Simulation summary

formula; space group; system; functional; remark; result
product complex (PC) for the ligand exchange RuOF4(g) + GeH4(g) → RuH(O)F3(g) + GeH3F(g); -; singlet state; ωB97M-V//ωB97X-D3(BJ) (ωB97X-V for some structures); not checked against measurements; enthalpy at 298 K relative to the separated reactants -136.5 kJ/mol
bare (111)-oriented aluminum surface; -; ordered monolayer of the alkyne C6H10 (R-C≡CH → RCC* + ½ H2, R = butyl), packing density 4.15 molecules/nm², 2 per supercell; rev-vdW-DF2; -; "number of gauche bonds in the tails 0 per cell; mean number of bonds to the surface 2 per molecule; mean bond length from the molecule's C to the surface's Al 2.15 Å"
gas-phase protolysis TaCp(CO)4 + HBr → TaBr(CO)4 + CpH; -; -; ωB97X-D3(BJ); -; "Ta-C distance (reacting bond in the first reactant) 2.39 Å; Ta-C Mayer bond order (reacting bond in the first reactant) 1.89; Hirshfeld charge on the Ta in the first reactant 0.17 e; H-Br distance (reacting bond in the second reactant) 1.42 Å; H-Br Mayer bond order (reacting bond in the second reactant) 0.99"
zinc-blende GaAs; F-43m; Na on Ga's site, in its lowest form at each charge; r2SCAN; the spin is unsure; "relaxation volume (charge 0) 13.7 Å³; slope of the formation energy with tensile biaxial strain in the (001) plane (charge 0, minimum over orientations) -97 meV/%; slope of the formation energy with tensile biaxial strain in the (001) plane (charge 0, maximum over orientations) -58 meV/%; slope of the formation energy with tensile strain under uniaxial stress along [110] (charge 0, minimum over orientations) -62 meV/%; slope of the formation energy with tensile strain under uniaxial stress along [110] (charge 0, maximum over orientations) -29 meV/%"
t-ZrO2:Nd (P42/nmc) with 6.25% Nd on the cation sublattice and 1.56% charge-compensating V_O on the O sublattice; -; film constrained in plane to the (111) net of the polar phase, biaxially strained by +2%, own lowest-energy orientation, alloy modeled by one Zr30Nd2O63 SQS; r2SCAN; "the same calculation in r2SCAN+rVV10 missed its lab check; the tetragonal cell is distorted, and is tetragonal only on average; linear only in small fields"; "mean static permittivity (at fixed strain) 40.8; static permittivity normal to the film (at fixed strain, with its fourfold axis at about 55° to the film's normal) 29.2; lowest principal static permittivity (at fixed strain) 21.0; middle principal static permittivity (at fixed strain) 34.3; highest principal static permittivity (at fixed strain) 67.2"
otherwise H-covered Si(001)-2×1, with its top layer of Ge; -; "reaction Ga(C2H5)2* → GaH(C2H5)* + C2H4(g) (β-hydride elimination; the group's β H atom goes to the Ga atom that bore the alkyl) at the two atoms of one dimer (Ge-Ga(C2H5)2 and Ge-H), 2.36 nm² cell"; r2SCAN+rVV10; its k-points omit Γ, so the gap may be too wide; "highest occupied level of the slab (before the step, relative to vacuum) -5.09 eV; lowest unoccupied level of the slab (before the step, relative to vacuum) -3.07 eV; highest occupied level of the slab (after the step, with any gaseous product gone, relative to vacuum) -5.18 eV"
atomic S on the stepped Ir(211) surface; -; 1.4 S atoms/nm², most stable site; rev-vdW-DF2; -; "height of S above the clean surface's top atoms 1.44 Å; distance from S to the nearest Ir 2.29 Å; Bader charge of S -0.21 e"
Hf in bcc Mo at the Σ = 3 symmetric tilt boundary, GB plane (111), rotation axis [1-10]; -; areal solute density 1/0.69 nm⁻²; RPBE; only its sign in r2SCAN was checked against measurements; Rice-Wang change in the work of separation per solute atom (negative if embrittling) (solute at its most stable site on either fracture surface) -0.22 eV
fluorine substituting for oxygen in amorphous indium zinc oxide with In:Zn = 1:2; -; per-site values, averaged; r2SCAN + transition-state theory; "a learned potential made the glass; not checked against measurements; a lower hop is often missed; one hop doesn't show how mobile it is"; "log10 of the lowest-barrier hop's rate per second (charge +1, F moves to another place, at 100 °C) -2.7; log10 of the lowest-barrier hop's rate per second (charge +1, F moves to another place, at 250 °C) 1.8; log10 of the lowest-barrier hop's rate per second (charge +1, F moves to another place, at 400 °C) 4.3"
reaction Ni(EtCp)2* → Ni(EtCp)* + (EtCp)* on Al-terminated NiAl(100); -; -; harmonic transition-state theory on RPBE//rev-vdW-DF2; DFT didn't follow the whole path; "log10 of the forward rate constant in s⁻¹ (200 °C) 8.0; log10 of the forward rate constant in s⁻¹ (300 °C) 8.9; log10 of the forward rate constant in s⁻¹ (400 °C) 9.5; log10 of the backward rate constant in s⁻¹ (300 °C, per site at unit coverages) -19.6; log10 of the reaction probability per collision from the gas (300 °C) -5.5"
interstitial Ga near the a-Al2O3/a-InGaZn4O7 interface; -; 0.2 Å into the amorphous Al2O3 from interface 1, bonded to 4 O at charge +3, bonded to 3 O + 2 Zn at charge +1, Fermi level at the VBM of amorphous InGaZn4O7, against α-Ga; r2SCAN; "one site in one model; not converged with the cell's size; not checked against measurements"; formation energy (charge +2) -1.90 eV
the reaction Rh(EtCp)(chd)* → Rh(cyclo[CH2CHCHCHCHCH])(EtCp)* + H* on Rh(211) precovered with 11.2 H per nm²; -; 1.78 nm² cell, chd: 1,3-cyclohexadiene; harmonic transition-state theory on RPBE//rev-vdW-DF2; "the barrier may be far too high, as the path may not begin at the reactant's lowest pose; only an estimate, as no saddle converged; may be too fast, as any rise to the separated fragments isn't counted; further bonds break past the saddle; the reactant is unbound in this method, so this means little"; "log10 of the forward rate constant in s⁻¹ (200 °C) 3.4; log10 of the forward rate constant in s⁻¹ (300 °C) 5.1; log10 of the forward rate constant in s⁻¹ (400 °C) 6.4"
vacuum-separated ZrO2 (111) slab containing 6 cation planes and constructed from the non-centrosymmetric orthorhombic structure (space group Pca2_1); -; P along c, +P face capped with 1 OH⁻ and −P face with 1 H⁺, 1 Sr substituting Zr plus 1 O vacancy per 46 Å² cell, dopants in the top cation layer of the +P face; LDA on r2SCAN+rVV10 geometries; "not checked against measurements; includes a lasting rearrangement of the host; sensitive to the arrangement of H"; change on doping in the vacuum-level step (polarization's positive face minus polarization's negative face) -0.84 eV
GaN (gallium mononitride); -; Zn(Ga)-F(i), charge -1, spin 1/2, about Cs symmetry, nucleus: Ga with 4 N at 1.94 to 1.96 Å, 1.94 Å from the atom with the most spin, mean of 2 alike; PBEsol on HSE06 geometries; the isotropic part lacks core polarization; "isotropic ⁶⁹Ga hyperfine coupling a -67.7 MHz; axial ⁶⁹Ga hyperfine coupling b (A∥ = a + 2b) -1.42 MHz"
bare (110)-oriented tantalum surface; -; ordered monolayer of the sulfonic acid C12H26O3S (R-SO3H → RSO3* + ½ H2, R = dodecyl), packing density 5.21 molecules/nm², 2 per supercell; rev-vdW-DF2; -; "number of gauche bonds in the tails 0 per cell; mean number of bonds to the surface 3 per molecule; mean bond length from the molecule's O to the surface's Ta 2.29 Å"
α-cristobalite SiO2(101) slab bearing 4.9 single silanols (≡Si-OH) per square nanometer of surface; -; "band of the bend of CH bonded to two C and Ru (mixed with the C-C stretch of CH bonded to two C and Ru; the highest in wavenumber of 5 such; 2 modes per cell) at the reacting site before the step O-Ru(C5H5)* + HCOOH → O-Ru(O2CH)* + CpH (earlier: RuCp2 binds at O-H and loses Cp as CpH), simulation cell of 1.6 nm²"; PBEsol; "not checked against measurements; rough, from few k-points"; infrared intensity (per cell, summed over both in-plane directions) 2.9 km/mol